orthorhombic Co₃Ga₂Mn (No. 65), (001) face, 3 Co termination above MnGa₂ by r2SCAN meta-GGA -> WF 4.23 eV
orthorhombic BCoFe (No. 69), (111) face, Fe termination above B by r2SCAN meta-GGA -> WF 4.38 eV
rhombohedral Mg₂Ni₃Si (No. 166), (0001) face, Mg termination above 3 Ni by r2SCAN meta-GGA -> WF 3.21 eV
LaBi3Mn4O12 (Pm), (001) surface, ending in 2 O over Bi, O, 2 Mn, O, Bi, 2 O, 2 O and LaO by r2SCAN meta-GGA -> WF 4.62 eV
L21 Co₂SnZr, (111) face, Zr termination above Co by r2SCAN meta-GGA -> WF 2.84 eV
Heusler Ru2MnGa (Fm-3m), (111) surface, ending in half a plane of Ru over Mn by r2SCAN meta-GGA -> WF 4.30 eV
rhombohedral Bi₃In₃S₈ (No. 166), (10-11) face, In termination above 4 S by r2SCAN+rVV10 -> WF 4.95 eV
Mo8P5 (Pm), (100) surface, ending in P over 2 Mo by r2SCAN meta-GGA -> WF 4.98 eV
monoclinic BaIn₁₁Mg (No. 12), (021) face, half a layer of In termination above BaIn₄ by r2SCAN meta-GGA -> WF 3.62 eV
hexagonal Ir₂La₃NiZn₃ (No. 189), (11-20) face, half a layer of Zn termination above 2 Zn by r2SCAN meta-GGA -> WF 4.10 eV
Sc7Te (Cmcm), (001) surface, ending in ScTe over Sc by r2SCAN meta-GGA -> WF 3.24 eV
cubic Cr₄HfTa (No. 216), (110) face, half a layer of Cr termination above HfTaCr₂ by r2SCAN meta-GGA -> WF 4.08 eV
tetragonal Co₄Si (No. 87), (101) face, Si termination above Co by r2SCAN meta-GGA -> WF 4.79 eV
orthorhombic Rh₃Si₄ (No. 62), (001) face, Si termination above Rh by r2SCAN meta-GGA -> WF 4.64 eV
Cr2TiTe4 (C2/m), (001) surface, ending in half a plane of Cr over Te by r2SCAN+rVV10 -> WF 4.56 eV
tetragonal C₂PtU₂ (No. 139), (110) face, C2PtU2 termination above C2PtU2 by r2SCAN meta-GGA -> WF 3.07 eV
orthorhombic Ca₃MgPd₃ (No. 63), (001) face, half a layer of Mg termination above Pd by r2SCAN meta-GGA -> WF 3.19 eV
1T-NbTe₂, (0001) face, Te termination above Nb by r2SCAN+rVV10 -> WF 4.77 eV
cubic Mg₄P₆Rh₇ (No. 229), (111) face, 3 P termination above Mg₄Rh₆ by r2SCAN meta-GGA -> WF 4.44 eV
monoclinic Au₂Ba₈NiPd (No. 10), (010) face, Ba₂Au termination above Ba₂Pd by r2SCAN meta-GGA -> WF 2.44 eV
orthorhombic In₆LaNi₃ (No. 59), (010) face, half a layer of In termination above half a layer of In, Ni, LaNiIn₂, Ni, 2 In, 2 In and Ni by r2SCAN meta-GGA -> WF 3.96 eV
NdCu4Al8 (I4/mmm), (110) surface, ending in half a plane of NdCu2 over 2 Al by r2SCAN meta-GGA -> WF 3.38 eV
monoclinic Cr₅Se₈ (No. 12), (11-1) face, Se termination above Se, Cr, Cr and 2 Se by r2SCAN meta-GGA -> WF 5.44 eV
cubic Al₂₀CaCr₂ (No. 227), (100) face, 2 Al termination above 4 Al (out of CaAl₄) and 2 Al by r2SCAN meta-GGA -> WF 4.43 eV